Calculated properties

formula & space group & system & functional & remark & result \\
\hline
RuFeTe4 & P2/m & +2% uniaxial strain along [010], other dimensions held & LDA & - & lowest optical phonon at the zone centre (negative if imaginary) 108.8 cm⁻¹ \\
ordered AlSb$_{0.2}$As$_{0.8}$ & #160 & - & MACE-MPA-0 (machine-learned potential) & - & lowest optical phonon at the zone centre (negative if imaginary) 44.81 cm⁻¹ \\
ScTaO$_4$ (scandium tantalate) & #36 & - & CHGNet 0.3.0 (machine-learned potential) & - & lowest optical phonon at the zone centre (negative if imaginary) -73.33 cm⁻¹ \\
KScO2 & R-3m & +0.8% biaxial strain in the (0001) plane & PBE & - & lowest optical phonon at the zone centre (negative if imaginary) 117.7 cm⁻¹ \\
B$_2$NP & #156 & uniaxial strain ∥ [1$\bar{1}$00]: +1% & PBEsol & - & lowest optical phonon at the zone centre (negative if imaginary) 264.8 cm⁻¹ \\
RuGe & #221 & uniaxial strain ∥ [001]: +2.4% & PET-OMat-S (machine-learned potential) & - & lowest optical phonon at the zone centre (negative if imaginary) 148.0 cm⁻¹ \\
YAlN$_2$ & #141 & lattice fixed to that of YScN$_2$ & PBEsol & - & lowest optical phonon at the zone centre (negative if imaginary) -274.9 cm⁻¹ \\
ordered Al$_{0.75}$Ga$_{0.25}$P & #8 & uniaxial strain ∥ [010]: +2.4% & PBEsol & - & lowest optical phonon at the zone centre (negative if imaginary) 88.88 cm⁻¹; mean electronic relative permittivity 8.996; long-wavelength refractive index (mean over directions) 2.999 \\
ordered Cd$_{0.5}$Zn$_{0.5}$Se$_{0.5}$Te$_{0.5}$ & #156 & uniaxial strain ∥ [11$\bar{2}$0]: +0.8% & PET-OMAD-S (machine-learned potential) & - & lowest optical phonon at the zone centre (negative if imaginary) 35.63 cm⁻¹ \\
ordered GaP$_{0.75}$As$_{0.25}$ & #115 & - & GFN1-xTB (tight binding) & - & lowest optical phonon at the zone centre (negative if imaginary) 65.73 cm⁻¹ \\
halite (sodium chloride) & - & uniaxial strain ∥ [001]: +2% & LDA & doubtful & lowest optical phonon at the zone centre (negative if imaginary) 170.0 cm⁻¹ \\
ordered GaP$_{0.25}$As$_{0.75}$ & #38 & -3% biaxial strain parallel to (001) & r2SCAN & - & lowest optical phonon at the zone centre (negative if imaginary) 59.36 cm⁻¹ \\
LaHF & #216 & P = 12 GPa & r2SCAN & - & lowest optical phonon at the zone centre (negative if imaginary) 317.2 cm⁻¹ \\
ordered In$_{0.75}$Ga$_{0.25}$Sb$_{0.25}$P$_{0.75}$ & #160 & -1.5% biaxial strain parallel to (0001) & r2SCAN & - & lowest optical phonon at the zone centre (negative if imaginary) 57.15 cm⁻¹ \\
CuAu-ordered copper indium telluride & - & - & PBE & - & lowest optical phonon at the zone centre (negative if imaginary) 44.70 cm⁻¹ \\
AlBNP & R3m & - & r2SCAN & - & lowest optical phonon at the zone centre (negative if imaginary) 210.6 cm⁻¹ \\
RbBiO$_2$ & #166 & - & SevenNet-l3i5 (machine-learned potential) & - & lowest optical phonon at the zone centre (negative if imaginary) -94.98 cm⁻¹ \\
CoSn$_2$ (cobalt distannide) & #140 & - & PET-OMat-S (machine-learned potential) & - & lowest optical phonon at the zone centre (negative if imaginary) 96.14 cm⁻¹ \\
TiSiO$_4$ (titanium orthosilicate) & #216 & - & PBE & - & lowest optical phonon at the zone centre (negative if imaginary) 35.05 cm⁻¹ \\
cubic CsO$_4$Cl & #216 & +3.6% biaxial strain parallel to (111) & PBE & - & lowest optical phonon at the zone centre (negative if imaginary) -30.29 cm⁻¹ \\
PbCaO$_2$ & #187 & - & PBEsol & - & lowest optical phonon at the zone centre (negative if imaginary) 92.30 cm⁻¹; mean electronic relative permittivity 6.515 \\
SnPBr & #156 & P = 1 GPa & rVV10 & - & lowest optical phonon at the zone centre (negative if imaginary) 41.00 cm⁻¹ \\
ordered Hf$_{1.5}$Zr$_{1.5}$N$_2$ & #12 & - & PET-OMAD-S (machine-learned potential) & - & lowest optical phonon at the zone centre (negative if imaginary) 93.78 cm⁻¹ \\
Li$_3$SbO$_4$ (lithium orthoantimonate) & #215 & - & PBE & - & lowest optical phonon at the zone centre (negative if imaginary) -189.2 cm⁻¹; mean electronic relative permittivity 2.131; long-wavelength refractive index (mean over directions) 1.460; birefringence (extraordinary less ordinary index) 0.000 \\
L12 PdCo$_3$ & - & lattice fixed to that of PdCu$_3$ & PBEsol & - & lowest optical phonon at the zone centre (negative if imaginary) 69.96 cm⁻¹ \\
CoV$_2$ & #225 & - & PBEsol & - & lowest optical phonon at the zone centre (negative if imaginary) 218.9 cm⁻¹ \\
B2 CoFe & - & -3.6% biaxial strain parallel to (001) & PET-OMat-S (machine-learned potential) & - & lowest optical phonon at the zone centre (negative if imaginary) 241.7 cm⁻¹ \\
Ge5Si & P3m1 & +0.75% biaxial strain in the (11-20) plane & MACE-MPA-0 (machine-learned potential) & - & lowest optical phonon at the zone centre (negative if imaginary) 64.68 cm⁻¹ \\
KNaTa2S6 & P4/mmm & - & SevenNet-l3i5 (machine-learned potential) & - & lowest optical phonon at the zone centre (negative if imaginary) -74.27 cm⁻¹ \\
ordered W$_{0.5}$Mo$_{0.5}$S$_2$ & - & freestanding sheet, +2% in-plane uniaxial strain perpendicular to the shortest lattice vector & GFN1-xTB (tight binding) & - & lowest optical phonon at the zone centre (negative if imaginary) 114.6 cm⁻¹ \\
Mo2Ir & Fm-3m & - & LDA & - & lowest optical phonon at the zone centre (negative if imaginary) 154.5 cm⁻¹ \\
Ca2Sc2CAs2 & P-6m2 & +1.2% uniaxial strain along [0001] & PET-MAD-S 1.6 (machine-learned potential) & - & lowest optical phonon at the zone centre (negative if imaginary) 71.27 cm⁻¹ \\